Relaxed structures from a DFT study of the etch step *ZnF + HF(g) → *ZnF-F + H (on 1 S) (HF splitting its H-F bond; once the site has reacted with 1 HF) on bare zinc-blende ZnS(110)

They can include metastable forms and reference structures, such as a clean host or a free molecule. Learned potentials proposed many of the starting structures, and made any amorphous part.

A slab (FHS30Zn30), relaxed in r2SCAN+rVV10 with the first 24 atoms held:
62
Lattice="11.3905 0 0 0 10.7391 0 0 0 25" pbc="T T F"
S 1.898 3.935 6
S 5.695 3.935 6.001
S 9.492 3.935 6
S 1.898 9.304 6
S 5.695 9.304 6.001
S 9.492 9.304 6
Zn 0 5.002 6.551
Zn 3.797 5.002 6.551
Zn 7.594 5.002 6.551
Zn 0 10.372 6.551
Zn 3.797 10.372 6.551
Zn 7.594 10.372 6.551
S 0 1.351 8.039
S 3.797 1.351 8.039
S 7.594 1.351 8.039
Zn 1.899 2.705 7.959
Zn 5.695 2.704 7.959
Zn 9.492 2.705 7.959
S 0 6.721 8.039
S 3.797 6.72 8.039
S 7.594 6.72 8.039
Zn 1.899 8.074 7.959
Zn 5.695 8.073 7.959
Zn 9.492 8.074 7.959
Zn 0.005 0.005 9.941
Zn 7.605 0.002 9.926
S 1.891 4.002 9.929
S 5.694 3.996 9.942
S 9.503 4.009 9.926
Zn 0.009 5.382 9.939
Zn 3.791 5.356 9.932
Zn 7.593 5.352 9.926
S 1.896 9.374 9.926
S 5.692 9.394 9.908
S 9.494 9.375 9.937
Zn 3.773 0.012 9.956
S 3.783 1.321 11.84
S 11.389 1.333 11.848
S 7.59 1.387 11.8
S 0.028 6.743 11.825
S 3.785 6.7 11.843
S 7.609 6.719 11.822
Zn 5.684 7.991 11.754
Zn 1.916 2.696 11.901
Zn 5.635 2.702 11.942
Zn 9.515 2.719 11.898
Zn 1.933 8.132 11.922
Zn 9.514 8.068 11.898
Zn 0.018 5.014 13.301
Zn 3.794 4.961 13.337
Zn 7.591 4.982 13.297
Zn 7.75 10.455 13.28
Zn 0.014 10.359 13.355
S 5.672 9.498 13.591
Zn 3.501 0.132 13.85
S 9.504 3.949 13.848
S 1.887 3.918 13.863
S 5.708 3.937 13.887
S 1.892 9.287 13.899
S 9.502 9.269 13.897
H 5.879 8.679 14.638
F 4.039 1.171 15.211

A slab (F2H2S30Zn30), relaxed in r2SCAN+rVV10 with the first 24 atoms held:
64
Lattice="11.3905 0 0 0 10.7391 0 0 0 25" pbc="T T F"
S 1.898 3.935 6
S 5.695 3.935 6.001
S 9.492 3.935 6
S 1.898 9.304 6
S 5.695 9.304 6.001
S 9.492 9.304 6
Zn 0 5.002 6.551
Zn 3.797 5.002 6.551
Zn 7.594 5.002 6.551
Zn 0 10.372 6.551
Zn 3.797 10.372 6.551
Zn 7.594 10.372 6.551
S 0 1.351 8.039
S 3.797 1.351 8.039
S 7.594 1.351 8.039
Zn 1.899 2.705 7.959
Zn 5.695 2.704 7.959
Zn 9.492 2.705 7.959
S 0 6.721 8.039
S 3.797 6.72 8.039
S 7.594 6.72 8.039
Zn 1.899 8.074 7.959
Zn 5.695 8.073 7.959
Zn 9.492 8.074 7.959
Zn 0 0.008 9.944
S 1.875 4 9.931
S 5.695 4.009 9.929
S 9.516 4 9.931
Zn 3.774 5.34 9.913
Zn 7.616 5.34 9.913
S 1.896 9.378 9.937
S 5.695 9.396 9.892
S 9.494 9.378 9.937
Zn 3.777 0.009 9.952
Zn 7.614 0.009 9.952
Zn 0 5.405 9.958
Zn 5.695 7.902 11.656
S 3.802 1.359 11.828
S 7.588 1.359 11.828
S 3.753 6.696 11.808
S 7.638 6.696 11.807
S 0 1.337 11.851
Zn 1.898 2.7 11.903
Zn 5.695 2.719 11.915
Zn 9.492 2.7 11.903
S 0 6.775 11.851
Zn 1.913 8.144 11.944
Zn 9.478 8.144 11.943
Zn 0 5.025 13.301
Zn 3.786 4.978 13.302
Zn 7.605 4.978 13.302
Zn 0 10.386 13.39
S 5.695 9.356 13.479
Zn 3.703 10.702 13.658
Zn 7.687 10.7 13.655
S 1.884 3.935 13.859
S 9.506 3.935 13.859
S 5.695 3.962 13.868
S 1.92 9.344 13.92
S 9.471 9.343 13.92
H 5.696 8.586 14.581
F 4.55 0.961 15.12
H 5.699 0.991 15.136
F 6.842 0.961 15.121

A slab (F2H2S30Zn30), relaxed in r2SCAN+rVV10 with the first 24 atoms held:
64
Lattice="11.3905 0 0 0 10.7391 0 0 0 25" pbc="T T F"
S 1.898 3.935 6
S 5.695 3.935 6.001
S 9.492 3.935 6
S 1.898 9.304 6
S 5.695 9.304 6.001
S 9.492 9.304 6
Zn 0 5.002 6.551
Zn 3.797 5.002 6.551
Zn 7.594 5.002 6.551
Zn 0 10.372 6.551
Zn 3.797 10.372 6.551
Zn 7.594 10.372 6.551
S 0 1.351 8.039
S 3.797 1.351 8.039
S 7.594 1.351 8.039
Zn 1.899 2.705 7.959
Zn 5.695 2.704 7.959
Zn 9.492 2.705 7.959
S 0 6.721 8.039
S 3.797 6.72 8.039
S 7.594 6.72 8.039
Zn 1.899 8.074 7.959
Zn 5.695 8.073 7.959
Zn 9.492 8.074 7.959
Zn 7.618 0.008 9.928
S 1.892 3.996 9.932
S 5.706 3.999 9.939
S 9.489 3.997 9.933
Zn 3.796 5.344 9.919
Zn 7.603 5.376 9.946
Zn 11.384 5.357 9.92
S 1.894 9.38 9.908
S 5.696 9.41 9.909
S 9.495 9.378 9.941
Zn 0.001 0.016 9.966
Zn 3.77 0.013 9.951
S 3.78 1.338 11.842
S 7.6 1.391 11.806
S 3.8 6.71 11.803
S 11.377 6.719 11.792
S 7.609 6.756 11.849
Zn 5.68 8.019 11.754
Zn 1.889 8.074 11.843
S 0.011 1.292 11.885
Zn 1.871 2.7 11.918
Zn 5.656 2.713 11.924
Zn 9.557 2.7 11.911
Zn 9.535 8.122 11.936
Zn 0 5.028 13.304
Zn 3.785 4.996 13.302
Zn 7.599 4.991 13.294
Zn 7.812 10.487 13.309
S 5.662 9.587 13.626
Zn 0.093 10.503 13.685
Zn 3.438 10.692 13.65
S 1.888 9.093 13.849
S 9.497 3.947 13.856
S 1.887 3.964 13.854
S 5.694 3.953 13.869
S 9.532 9.291 13.94
H 5.786 8.75 14.673
F 0.664 1.03 15.135
F 2.96 1.094 15.136
H 1.756 1.099 15.192

A slab (F2H2S30Zn30), relaxed in r2SCAN+rVV10 with the first 24 atoms held:
64
Lattice="11.3905 0 0 0 10.7391 0 0 0 25" pbc="T T F"
S 1.898 3.935 6
S 5.695 3.935 6.001
S 9.492 3.935 6
S 1.898 9.304 6
S 5.695 9.304 6.001
S 9.492 9.304 6
Zn 0 5.002 6.551
Zn 3.797 5.002 6.551
Zn 7.594 5.002 6.551
Zn 0 10.372 6.551
Zn 3.797 10.372 6.551
Zn 7.594 10.372 6.551
S 0 1.351 8.039
S 3.797 1.351 8.039
S 7.594 1.351 8.039
Zn 1.899 2.705 7.959
Zn 5.695 2.704 7.959
Zn 9.492 2.705 7.959
S 0 6.721 8.039
S 3.797 6.72 8.039
S 7.594 6.72 8.039
Zn 1.899 8.074 7.959
Zn 5.695 8.073 7.959
Zn 9.492 8.074 7.959
Zn 11.387 0.015 9.939
S 5.69 4.034 9.898
S 9.501 4.007 9.92
Zn 3.75 5.33 9.904
Zn 0.005 5.369 9.94
Zn 7.61 5.361 9.921
S 1.91 9.413 9.916
S 5.697 9.392 9.9
S 9.499 9.373 9.938
Zn 7.615 10.737 9.933
Zn 3.817 0.047 10.015
S 1.879 3.959 9.965
Zn 5.647 7.943 11.698
S 0.015 1.357 11.839
S 7.595 1.372 11.768
Zn 5.697 2.741 11.843
S 3.718 6.699 11.787
S 7.582 6.703 11.826
S 11.33 6.75 11.827
Zn 1.847 8.085 11.818
Zn 9.489 2.703 11.885
Zn 9.425 8.134 11.938
S 3.866 1.309 11.968
Zn 1.973 2.66 11.995
Zn 3.744 4.994 13.291
Zn 7.575 4.963 13.303
Zn 11.365 4.999 13.281
Zn 11.243 10.418 13.342
S 5.578 9.336 13.565
Zn 7.588 10.687 13.585
S 9.477 3.922 13.85
S 5.648 3.962 13.831
S 1.842 9.391 13.763
S 1.858 3.964 13.897
S 9.38 9.346 13.919
Zn 4.635 0.784 14.214
H 1.316 8.426 14.542
H 5.849 8.576 14.641
F 6.503 1.065 14.748
F 3.325 1.087 15.385

A slab (F2H2S30Zn30), relaxed in r2SCAN+rVV10 with the first 24 atoms held:
64
Lattice="11.3905 0 0 0 10.7391 0 0 0 25" pbc="T T F"
S 1.898 3.935 6
S 5.695 3.935 6.001
S 9.492 3.935 6
S 1.898 9.304 6
S 5.695 9.304 6.001
S 9.492 9.304 6
Zn 0 5.002 6.551
Zn 3.797 5.002 6.551
Zn 7.594 5.002 6.551
Zn 0 10.372 6.551
Zn 3.797 10.372 6.551
Zn 7.594 10.372 6.551
S 0 1.351 8.039
S 3.797 1.351 8.039
S 7.594 1.351 8.039
Zn 1.899 2.705 7.959
Zn 5.695 2.704 7.959
Zn 9.492 2.705 7.959
S 0 6.721 8.039
S 3.797 6.72 8.039
S 7.594 6.72 8.039
Zn 1.899 8.074 7.959
Zn 5.695 8.073 7.959
Zn 9.492 8.074 7.959
S 9.491 4.016 9.931
S 1.898 4.054 9.881
Zn 3.837 5.36 9.922
Zn 7.591 5.378 9.947
Zn 11.37 5.393 9.932
S 1.9 9.367 9.924
S 5.685 9.388 9.919
S 9.48 9.362 9.936
Zn 7.595 10.737 9.931
Zn 11.377 10.713 9.927
Zn 3.775 0.023 9.985
S 5.708 3.981 9.97
Zn 1.888 2.593 11.666
S 11.37 1.315 11.784
S 7.574 1.363 11.814
S 3.824 6.703 11.833
S 0.043 6.761 11.817
Zn 5.724 8.06 11.826
S 3.744 1.281 11.907
Zn 9.505 2.672 11.867
S 7.652 6.748 11.852
Zn 1.969 8.175 11.935
Zn 5.607 2.637 11.963
Zn 9.562 8.162 11.969
Zn 3.996 5.016 13.314
Zn 7.6 4.989 13.283
Zn 11.211 5.073 13.263
Zn 7.749 10.435 13.328
S 1.886 4.076 13.619
S 5.717 9.46 13.714
Zn 0.157 10.605 13.651
S 5.765 3.884 13.934
S 9.473 3.876 13.872
S 1.92 9.155 13.949
S 9.597 9.389 13.924
Zn 3.051 0.343 14.132
H 1.756 2.97 14.435
F 1.203 1.292 14.59
H 6.149 8.534 14.591
F 4.114 1.434 15.084
